| compound | system | functional | remark | min. Ti-Ir interatomic distance, d_min [angstrom] | Bader partial charge on the Ti solute [e] | Δδn (normal expansion, relative to clean GB) [angstrom] |
|---|---|---|---|---|---|---|
| Ti at the Σ11 (113)[11̄0] symmetric tilt grain boundary in fcc Ir | Ir-site substitution, solute areal density 1.17 nm⁻² | r2SCAN | the solute's site lies off the boundary plane | 2.64 | 1.61 | 0.00 |